First-principles data

[r2SCAN+U] CuMnAm2O6 [P2_1/c]: net magnetic moment μ = 1.40 μB/atom
[r2SCAN+rVV10] SnBi2Sb [R-3m]: shear modulus = 24.0 GPa, E-modulus = 62.9 GPa, Poisson's ratio ν = 0.31, density = 8.76 g/cm³, bulk modulus = 56.2 GPa, universal elastic anisotropy (A_U) = 4.4
[r2SCAN+rVV10 shifted to the HSE06 gap] AgIn4GaSe8 [P-42m]: index of refraction at 589 nm for light polarized perpendicular to the c-axis = 2.83, real part of the refractive index for E ∥ c at 589 nm = 3.00
[r2SCAN] Sc4OsCl4 [C2/c]: shear modulus = 30.3 GPa, E-modulus = 76.5 GPa, Poisson's ratio ν = 0.26, density = 4.30 g/cm³, bulk modulus = 52.9 GPa, universal elastic anisotropy (A_U) = 0.78
[r2SCAN+rVV10 shifted to the HSE06 gap] Li2SrNpCl8 [P2/m]: zero-frequency electronic refractive index = 1.72, high-frequency dielectric constant ε_∞ = 2.96, n at 589 nm = 1.75, static electronic birefringence = 0.058, birefringence at a wavelength of 589 nm = 0.065, reciprocal dispersive power = 33
[r2SCAN + spin-orbit coupling] BaPdF4 [Fddd]: spin-splitting energy ΔE (VB) = 0.00 meV, spin-splitting parameter α of the valence band = 0.00 eV Å, CB spin splitting = 0.00 meV, spin-splitting coefficient α_CB = 0.00 eV Å
[r2SCAN] CaIrAl2 [Cmcm]: reflectance (λ = 450 nm) = 42 %, reflectance (λ = 550 nm) = 51 %, reflectance (λ = 633 nm) = 63 %, reflectance (λ = 650 nm) = 63 %
[r2SCAN shifted to the HSE06 gap] LiCa2AtO6 [R-3]: index of refraction at 589 nm for light polarized perpendicular to the c-axis = 2.03, real part of the refractive index for E ∥ c at 589 nm = 2.07